DFT results

ordered FeSe0.5S1.5 (space group Pm) / r²SCAN / elastic constant (C11): 294 GPa / elastic constant (C12): 95.5 GPa / elastic constant (C13): 38.4 GPa / elastic constant (C22): 292 GPa / elastic constant (C23): 40.1 GPa / elastic constant (C33): 380 GPa
InS (space group R3m) / r2SCAN+rVV10 and r2SCAN / elastic constant (C11): 83.2 GPa / elastic constant (C12): 28.7 GPa / elastic constant (C13): 13.9 GPa / elastic constant (C33): 34.4 GPa / elastic constant (C44): 11.3 GPa / elastic constant (C14): 3.3 GPa
BaSn3S4 (space group Pm) / r2SCAN+rVV10 and r2SCAN / elastic constant (C46): -0.6 GPa
SnCu4P10 (space group R3m) / r²SCAN / elastic constant (C11): 145 GPa / elastic constant (C12): 23.7 GPa / elastic constant (C13): 18.9 GPa / elastic constant (C33): 189 GPa / elastic constant (C44): 55.1 GPa / elastic constant (C14): 18.0 GPa
ordered Mg0.5Hg0.5S (space group I-42d) / r²SCAN / elastic constant (C11): 71.2 GPa / elastic constant (C12): 52.3 GPa / elastic constant (C13): 52.8 GPa / elastic constant (C33): 73.9 GPa / elastic constant (C44): 26.3 GPa / elastic constant (C66): 26.1 GPa
Cs3B6H12S4Br (space group P63mc) / r²SCAN / elastic constant (C11): 22.8 GPa / elastic constant (C12): 6.5 GPa / elastic constant (C13): 8.6 GPa / elastic constant (C33): 26.0 GPa / elastic constant (C44): 8.9 GPa
Bi2Ni2ZrMg (space group I-42d) / r²SCAN / elastic constant (C11): 184 GPa / elastic constant (C12): 57.3 GPa / elastic constant (C13): 54.5 GPa / elastic constant (C33): 181 GPa / elastic constant (C44): 54.7 GPa / elastic constant (C66): 50.7 GPa
Li3NbO4 (space group Pmn21) / r²SCAN / elastic constant (C11): 121 GPa / elastic constant (C12): 50.1 GPa / elastic constant (C13): 50.9 GPa / elastic constant (C22): 114 GPa / elastic constant (C23): 49.6 GPa / elastic constant (C33): 64.0 GPa
Ga2Te2Se (space group Cc) / r2SCAN+rVV10 and r2SCAN / elastic constant (C46): -1.3 GPa
Bi2MgSr2 (space group Cmc21) / r2SCAN+rVV10 and r2SCAN / elastic constant (C44): 15.6 GPa / elastic constant (C55): 27.0 GPa / elastic constant (C66): 30.4 GPa
Zr3Ni4Bi4 (space group I-42m) / r²SCAN / elastic constant (C11): 194 GPa / elastic constant (C12): 62.2 GPa / elastic constant (C13): 60.7 GPa / elastic constant (C33): 187 GPa / elastic constant (C44): 52.6 GPa / elastic constant (C66): 57.3 GPa
Fe2CaF10 (space group Pc) / r2SCAN+U and HSE06 / elastic constant (C44): 21.0 GPa / elastic constant (C55): 13.4 GPa / elastic constant (C66): 21.2 GPa / elastic constant (C15): -0.8 GPa / elastic constant (C25): 2.1 GPa / elastic constant (C35): -14.2 GPa
ZnSrBaAs2 (space group Cmc21) / r2SCAN+rVV10 and r2SCAN / elastic constant (C44): 22.7 GPa / elastic constant (C55): 34.7 GPa / elastic constant (C66): 39.1 GPa
GaYBa2Te5 (space group Cmc21) / r2SCAN+rVV10 and r2SCAN / elastic constant (C44): 11.1 GPa / elastic constant (C55): 31.7 GPa / elastic constant (C66): 20.4 GPa
ScZn2BiO6 (space group R3) / r²SCAN / elastic constant (C15): 3.0 GPa
ScSnF7 (space group P21) / r²SCAN / elastic constant (C46): 8.6 GPa
Ca3LaAs3 (space group P213) / r2SCAN+rVV10 and r2SCAN / elastic constant (C11): 111 GPa / elastic constant (C12): 24.1 GPa / elastic constant (C44): 27.0 GPa
SnMnMgLaO6 (space group Pc) / r2SCAN+U and HSE06 / elastic constant (C46): -1.8 GPa
In2Na2SiS6 (space group Cc) / r²SCAN / elastic constant (C11): 41.0 GPa / elastic constant (C12): 24.2 GPa / elastic constant (C13): 19.4 GPa / elastic constant (C22): 30.2 GPa / elastic constant (C23): 13.3 GPa / elastic constant (C33): 44.3 GPa
TaSb3O8 (space group Pc) / r²SCAN / elastic constant (C46): -0.1 GPa
Zn2MgS3 (space group Cmc21) / r²SCAN / elastic constant (C11): 112 GPa / elastic constant (C12): 56.3 GPa / elastic constant (C13): 45.5 GPa / elastic constant (C22): 112 GPa / elastic constant (C23): 45.9 GPa / elastic constant (C33): 125 GPa
kesterite-type ZnCu2GeS4 / r²SCAN / elastic constant (C11): 114 GPa / elastic constant (C12): 66.5 GPa / elastic constant (C13): 68.3 GPa / elastic constant (C33): 115 GPa / elastic constant (C44): 51.4 GPa / elastic constant (C66): 52.2 GPa
AsOF (space group P21) / r2SCAN+rVV10 and r2SCAN / elastic constant (C44): 27.2 GPa / elastic constant (C55): 5.9 GPa / elastic constant (C66): 10.3 GPa / elastic constant (C15): -1.5 GPa / elastic constant (C25): -5.4 GPa / elastic constant (C35): -7.8 GPa
GaInS3 (space group Cmc21) / r2SCAN+rVV10 and r2SCAN / elastic constant (C44): 3.5 GPa / elastic constant (C55): 32.5 GPa / elastic constant (C66): 15.9 GPa
WOF3 (space group P212121) / r2SCAN+U and HSE06 / elastic constant (C44): 35.7 GPa / elastic constant (C55): 40.5 GPa / elastic constant (C66): 24.1 GPa
SnMgY2O6 (space group R3) / r²SCAN / elastic constant (C11): 274 GPa / elastic constant (C12): 132 GPa / elastic constant (C13): 73.1 GPa / elastic constant (C33): 158 GPa / elastic constant (C44): 70.5 GPa / elastic constant (C14): 6.4 GPa
Ta3SBr7 (space group Cm) / r2SCAN+rVV10 and r2SCAN / elastic constant (C44): 8.3 GPa / elastic constant (C55): 9.1 GPa / elastic constant (C66): 41.5 GPa / elastic constant (C15): -2.4 GPa / elastic constant (C25): 2.4 GPa / elastic constant (C35): -0.3 GPa
CrNb3P6O24 (space group R3) / r2SCAN+U and HSE06 / elastic constant (C11): 143 GPa / elastic constant (C12): 27.0 GPa / elastic constant (C13): 50.1 GPa / elastic constant (C33): 70.8 GPa / elastic constant (C44): 53.6 GPa / elastic constant (C14): -10.7 GPa
CoLa3SiS7 (space group P63) / r2SCAN and HSE06 / elastic constant (C11): 110 GPa / elastic constant (C12): 43.6 GPa / elastic constant (C13): 49.5 GPa / elastic constant (C33): 103 GPa / elastic constant (C44): 37.2 GPa
α-CrLi3F6 / r2SCAN+U and HSE06 / elastic constant (C11): 87.4 GPa / elastic constant (C12): 42.3 GPa / elastic constant (C13): 34.3 GPa / elastic constant (C22): 115 GPa / elastic constant (C23): 44.1 GPa / elastic constant (C33): 133 GPa
Al2GaP3 (space group Cc) / r²SCAN / elastic constant (C46): -15.0 GPa
Sn3PS4F3 (space group R3) / r²SCAN / elastic constant (C11): 12.1 GPa / elastic constant (C12): 6.5 GPa / elastic constant (C13): 6.3 GPa / elastic constant (C33): 37.2 GPa / elastic constant (C44): 8.6 GPa / elastic constant (C14): -1.0 GPa